trigonal V3Mn8In intermetallic (P3m1, #156) | DFT-r2SCAN | maximum local spin magnetic moment μ_spin within a sphere 3.31 μ_B
Sc8Co2Al (C2/m) | DFT-r2SCAN | cobalt electric field gradient (Vzz) 4.64 ×10²¹ V/m² | EFG asymmetry parameter η at the Co site 0.36 | unsigned quadrupole coupling constant (QCC) of Co 47.1 MHz | highest-frequency Co NQR line 9.96 MHz | aluminum electric field gradient (Vzz) 0.84 ×10²¹ V/m² | EFG asymmetry parameter η at the Al site 0.20
cubic Y2ZnGa intermetallic (Fm-3m, #225) | DFT-r2SCAN | R at λ = 450 nm 55 % | R at λ = 550 nm 56 % | R at λ = 633 nm 55 % | R at λ = 650 nm 55 %
tetragonal MnPtCu2 intermetallic (P4/mmm, #123) | DFT-r2SCAN | resistivity × MFP, worst axis 16.9 ×10⁻¹⁶ Ω m² | spin polarization of the current 44 %
orthorhombic Au(O2)F (C222_1, #20) | r²SCAN+rVV10 | oxygen electric field gradient (Vzz) 21.6 ×10²¹ V/m² | EFG asymmetry parameter η at the O site 0.94 | unsigned quadrupole coupling constant (QCC) of O 13.4 MHz | highest-frequency O NQR line 3.58 MHz | fluorine electric field gradient (Vzz) 14.8 ×10²¹ V/m² | EFG asymmetry parameter η at the F site 0.66
triclinic barium manganese tin fluoride (BaMnSn2F8) (P-1, #2) | r²SCAN+U+rVV10 shifted to the HSE06 gap | absorption threshold for vertical transitions at α = 1 μm⁻¹ 4.74 eV | theoretical absorption edge offset above Eg 0.21 eV | absorption threshold for vertical transitions at α = 10 μm⁻¹ 5.02 eV | α_dir(589 nm) 0.00 per μm | η_max of an ideal 0.5 μm thick solar cell (direct transitions only) 0.0 %
rhombohedral manganese disulfate (Mn(SO4)2) (R3, #146) | r²SCAN+U | bulk elastic modulus 53 GPa
CoSc7I12 (R-3) | r²SCAN+rVV10 | VB1–VB2 splitting 0.00 eV
Cs2EuSnCl6 (Fm-3m) | r²SCAN+rVV10 | μ0M 0.24 T
tetragonal Ra2Fe2OSe2F2 (I4/mmm, #139) | DFT-r2SCAN | unsigned quadrupole coupling constant (QCC) of O 3.36 MHz | highest-frequency O NQR line 1.01 MHz | selenium electric field gradient (Vzz) -3.13 ×10²¹ V/m² | EFG asymmetry parameter η at the Se site 0.00 | fluorine electric field gradient (Vzz) 1.26 ×10²¹ V/m² | EFG asymmetry parameter η at the F site 0.00
orthorhombic SrCm2O4 (Cmcm, #63) | DFT-r2SCAN | mh* along a 4.7 m0 | hole effective mass along [001] 8.3 m0 | hole eff. mass (b direction) 24 m0
zircon-type PbThV2O8 (I-4m2, #119) | DFT-r2SCAN | energy above the convex hull 0.0 meV/atom | atomisation energy per atom 6.22 eV per atom | crystal density 6.16 g/cc | DFT+SOC formation energy -2.790 eV per atom
cubic Y4FeGa12 intermetallic (Im-3m, #229) | r²SCAN with spin–orbit coupling | spin magnetization μ₀M 0.08 T
ScPd9Bi2 (P4/mmm) | DFT-r2SCAN | single-crystal elastic constant C11 205 GPa | single-crystal elastic constant C12 118 GPa | single-crystal elastic constant C13 121 GPa | single-crystal elastic constant C33 196 GPa | single-crystal elastic constant C44 57.6 GPa | single-crystal elastic constant C66 53.9 GPa
orthorhombic potassium calcium copper chloride (K2CaCuCl5) (Cmc2_1, #36) | r²SCAN+rVV10 | electron mass parallel to the a-axis 0.32 m0 | electron mass parallel to the c-axis 0.48 m0 | electron effective mass along the b axis 0.64 m0
monoclinic C3H13CaO11P (P2_1, #4) | r²SCAN+rVV10 | energy above the convex hull 74 meV/atom | atomisation energy per atom 4.42 eV per atom | crystal density 1.89 g/cc